Calculated properties

Compound; Space group; Method; Result
WV6Ge; No. 200; DFT-r2SCAN; volume 13.7 Å³ per atom
Ga2CaSrSi2; No. 194; DFT-r2SCAN; "elastic constant (C11) 141 GPa; elastic constant (C12) 40.2 GPa; elastic constant (C13) 28.1 GPa; elastic constant (C33) 69.1 GPa; elastic constant (C44) 45.2 GPa"
PbSn2Se3; P-3m1; r2SCAN+rVV10; "electrons per atom (filled shells, Pb 6s) 1.9; band centre from the Fermi level (filled shells, Pb 6s) -8.24 eV; electrons per atom (filled shells, Pb 6p) 1.7; electrons per atom (filled shells, Sn 5s) 1.9; band centre from the Fermi level (filled shells, Sn 5s) -6.31 eV; electrons per atom (filled shells, Sn 5p) 1.7"
Sn3AuSe4; No. 139; r2SCAN+rVV10; "interband ε2 (0.5 eV) 44; interband ε2 (0.75 eV) 17; interband ε2 (1 eV) 11; interband ε2 (1.25 eV) 17; interband ε2 (1.5 eV) 25; interband ε2 (2 eV) 37"
MnNi4Au; F-43m; DFT-r2SCAN; "site moments (Mn) 4.01 μB; site moments (Ni) 0.63 μB"
Ni2Ba2ClF7; No. 11; r2SCAN+U; "electron density of states mass 7.7 m_e; effective density of conduction states at 300 K 5.3e+20 per cm³; distance to the next conduction band of its spin 0.00 eV; distance to the conduction bottom of the other spin 0.05 eV; hole mass 6.1 m_e; hole density of states mass 6.1 m_e"
RbSi2O5H; No. 33; DFT-r2SCAN; "electron mass (along a) 0.49 m_e; electron mass (along b) 0.49 m_e; electron mass (along c) 0.50 m_e"
MnCuOSe; No. 129; DFT-r2SCAN; "quadrupole coupling size (Mn) 11.2 MHz; highest NQR line (Mn) 3.32 MHz; field gradient Vzz (O) -9.38 ×10²¹ V/m²; field gradient's asymmetry (O) 0.02; quadrupole coupling size (O) 5.80 MHz; highest NQR line (O) 1.74 MHz"
Ir5CaP2; No. 71; DFT-r2SCAN; "permittivity at 633 nm (ε1) 8.0; permittivity at 633 nm (ε2) 26"
Ag15InSn4; P4/mmm; DFT-r2SCAN; "nearest neighbours (Ag–Ag) 2.96 Å; nearest neighbours (Ag–In) 2.96 Å; nearest neighbours (Ag–Sn) 2.98 Å"
Mo5C2; No. 15; DFT-r2SCAN; "electrons per atom (filled shells, Mo 4d) 5.1; band centre from the Fermi level (filled shells, Mo 4d) -3.03 eV; electrons per atom (filled shells, C 2p) 3.2; band centre from the Fermi level (filled shells, C 2p) -5.32 eV"
CsCmS2; No. 166; r2SCAN+rVV10; distance to the next valence band of its spin 0.04 eV